First-principles data

According to PET-OMat-S (machine-learned potential), Zr2RuZn2 (space group I4/mmm) has a minimum optical phonon frequency ω_min at the Γ point (imaginary modes negative) of 72.35 cm-1.
According to r2SCAN, Ca4TeSI2 (space group P2/m) (on the lattice of Ba4TeSI2) has a minimum optical phonon frequency ω_min at the Γ point (imaginary modes negative) of -58.95 cm-1.